Formula & System & Theory & Remark & Result \\
\hline
missing oxygen atom with 2 added hydrogen atoms near the Si(001)/HfO$_2$ interface & a-HfO$_2$, 2.7 Å from interface 1 = upper Si(001) surface in contact with HfO$_2$ & r²SCAN & one site in one model; a nearby site is lower; a lower state of another sort isn't counted; a lower structure may be missing; not checked against measurements & ΔE$_{pass}$ (molecular H$_2$ reference, E$_F$ at Si midgap, negative if exothermic) -0.39 eV \\
aminated monoclinic HfO$_2$(001) slab with 3.8 NH$_2$ and 3.8 OH per nm², both in bridge sites & F atom (bonded to 2 Hf of the surface) of reacted F2 (split into F (on N) and F (on Hf)), adsorbate coverage of 0.95 per nm² & r2SCAN+rVV10 & the surface is metastable, as it has a lower form; other products may be lower & shortest F(adsorbate)–Hf(surface) bond length 2.14 Å; d$_{max}$(F–Hf) to the surface 2.16 Å; perpendicular height above the outermost heavy atom of the adsorbate-free substrate -0.2 Å \\
pristine TiN (100) facet & surface Ti atom (bonded to 5 N, and to Si of the adsorbate; 0.1 Å below the adsorbate-free surface's top heavy atom) beside intact adsorbed SiI4, adsorbate coverage of 0.86 per nm² & r2SCAN+rVV10 & partly dissociated, with a bond stretched by over 18%; at best metastable, as a reacted form is lower & minimum Ti–N bond length 2.05 Å; length of the longest titanium–nitrogen bond 2.12 Å; bond length between surface Ti and adsorbate Si 2.68 Å \\
S-In-In-Se-Se-In-In-S (bottom to top) In$_2$SSe bilayer of GaSe-type layers in AbbA BccB stacking & registry given bottom first, anions in caps & rev-vdW-DF2 & not checked against measurements & valence band edge referenced to the upper vacuum level -6.168 eV; CBM energy referenced to the top-surface vacuum level -5.113 eV \\
OH-terminated amorphous Ta$_2$O$_5$ (4.7 OH nm⁻²) & Zr atom (in C4H14N2OZr; bonded to O and 2 N, and to 3 O of the surface) of the adsorbed product of the step O-Zr(NMe2)3* + H2O → O-Zr(NMe2)2(OH)* + HNMe2 (earlier: Zr(NMe2)4 binds at O-H and loses NMe2 as HNMe2), adsorbate coverage of 0.79 per nm² & PBEsol ΔSCF on r2SCAN+rVV10 geometries & its lab check passed, but had no case like this; one small patch, and a learned potential made the glass; the surface is metastable, as it has a lower form; one NMe2 had taken a further hydrogen beforehand, which the equation doesn't show; its calibration, in a metal, may not carry over; the product may have lower forms; less sure for a transition metal in a compound & Zr 3d5/2 binding energy (referenced to the vacuum level of the adsorbate-free surface, calibrated to one measured line) 186.12 eV \\
(101) face of alpha-cristobalite SiO$_2$ carrying 4.9 hydroxyls per square nanometre as single silanols & surface O atom (bonded to H and Si, and to La of the adsorbate; 0.2 Å below the adsorbate-free surface's top heavy atom) beside the adsorbed product of the step O-La(C5H5)2* + O3 → O-La(C5H5)(C5H5O3)* (earlier: LaCp3 binds at O-H and loses Cp as CpH), adsorbate coverage of 0.61 per nm² & r2SCAN ΔSCF on r2SCAN+rVV10 geometries & its lab check passed, but had no case like this; the product may have lower forms & O 1s binding energy (referenced to the vacuum level of the adsorbate-free surface, calibrated to one measured line) 537.94 eV; O 1s core-level shift with respect to the substrate line -0.03 eV; initial-state O 1s chemical shift referenced to the substrate signal 0.37 eV; final-state component of the O 1s CLS (referenced to the substrate line) -0.40 eV \\
(CH$_3$)$_3$CNH$_2$* → CH$_3$C(CH$_2$)(CH$_3$)NH$_2$* + H* on Ir(111) already carrying 2.9 × 10¹⁴ PF$_3$/cm² & A = 1.03 nm² & harmonic transition-state theory on r2SCAN+rVV10//rev-vdW-DF2 & the same calculation in rev-vdW-DF2 missed its lab check on clean surfaces' barriers; any barrier to entering the layer is left out; may be too fast, as any rise to the separated fragments isn't counted & log10 of the reactive sticking probability at 300 °C, assuming no blocking by the layer 0.0 \\
reaction AlH3(N(CH3)3)* → AlH2(N(CH3)3)* + H* on Al/Ir-terminated IrAl(110) precovered with 6.8 Cl per nm² & A = 1.02 nm² & r2SCAN+rVV10//rev-vdW-DF2 & the same calculation in rev-vdW-DF2 missed its lab check on clean surfaces' barriers; the saddle has no imaginary mode on a rigid slab; any barrier to entering the layer is left out & transition-state level on the energy profile, with the gas-phase reactant as zero -3.61 eV \\
Si$_3$N$_4$ & knocked-on silicon atom, 182-atom β-Si$_3$N$_4$-type supercell at 0 K, struck atom bound to 4 nitrogen atoms, momentum transferred roughly 3° off the [0001] direction and 31° off the direction of a bonded atom, along a line passing 0.1 Å from the silicon atom 2.9 Å further on & r2SCAN molecular dynamics & not checked against measurements & E$_{stored}$ (relaxed defects, E$_{PKA}$ = 106 eV) 19.10 eV \\
threefold-coordinated Ge with two Si and one Ge neighbours and an unpaired dangling bond, near SiO$_2$ on relaxed Si$_{0.5}$Ge$_{0.5}$(001) & 0.5 Å into the Si0.5Ge0.5 from interface 2, total charge 0, reaction: Ge-H + HF → Ge-F + H2 & HISS + transition-state theory with a kT/h prefactor & one path at one site in one model; not checked against measurements & common logarithm of the forward rate coefficient in s⁻¹, with zero-point correction, at 125 °C -7.0; common logarithm of the forward rate coefficient in s⁻¹, with zero-point correction, at 400 °C 1.4 \\
CH3N(CH)CHC(CH2)O adsorbed on Ni/Si-terminated NiSi(010) (axes b < a < c) & - & rev-vdW-DF2 & - & closest C(ads)–Si(surf) contact 1.86 Å; closest C(ads)–Ni(surf) contact 2.19 Å; closest O(ads)–Si(surf) contact 1.73 Å; r$_{max}$(C–N), adsorbate-internal bonds 1.46 Å; longest C–C bond in the adsorbed species 1.47 Å; C–O bond length in the adsorbate 1.33 Å \\
substitutional C on the Si site near the SiO$_2$/4H-SiC(11-20) interface & site in the amorphous SiO$_2$ film, 2.1 Å off interface 2, CN = 4 (O) & TASK & one site in one model; includes a wider rearrangement of the stack; involves a charge that breaks a bond of the interface's own; the same calculation in HSE06 missed its lab check & E$_t$ − E$_v$ (0/-1), 4H-SiC 0.27 eV \\
bare Rh(111) & band of the antisymmetric Rh-C stretch of C bonded to O and three Rh (mixed with the skeletal bend at C bonded to O and three Rh; one mode per cell) at the reacting site after the step Ni(CO)4 → Ni(CO)3* + CO*, 1.0 nm² cell & rev-vdW-DF2 & not checked against measurements; the product may have lower forms & infrared band strength per cell for out-of-plane polarisation 0.0 km/mol \\
perovskite BaTiO$_3$ with 2 Gd substituting for Ba and 1 Ba vacancy per 8 formula units & most stable configuration found, fully relaxed, P4mm symmetry, pseudocubic a ≤ b ≤ c & PBEsol on r2SCAN+rVV10 geometries & this method missed its lab check; functionals give different forms of the perovskite cell & electronic contribution to the permittivity along a 5.96; bb component of the electronic dielectric tensor 5.96; ε^∞_cc 5.07 \\
α-Al$_2$O$_3$ & zirconium–hydrogen complex ($\mathrm{Zr_{Al}}$–$\mathrm{H_{i}}$), charge -1, spin 1/2, about C1 symmetry, nucleus: O with 3 Al at 1.81 to 1.90 Å and 1 Zr at 2.11 Å, 2.11 Å from the atom with the most spin & r2SCAN on HSE06 geometries & in a test radical the isotropic part was over 25% off the all-electron value & ¹⁷O Fermi contact term -2.75 MHz; anisotropic part b of the ¹⁷O hyperfine interaction (A∥ = a$_{iso}$ + 2b) -5.39 MHz \\
non-crystalline In–Ga–Zn oxide with [In]:[Ga]:[Zn] = 2:2:1 & O atom (neighbours Ga at 1.84 Å (which has 4 O), Ga at 1.88 Å (4 O), In at 2.14 Å (6 O)), no defects, quench #8, broadening = 1 eV, energy calibrated to expt. ZnO peak & LAK with a full core hole on r2SCAN geometries & not checked against measurements; a learned potential made the glass & O K-edge peak absorption cross section (single peak) 0.98 Mb \\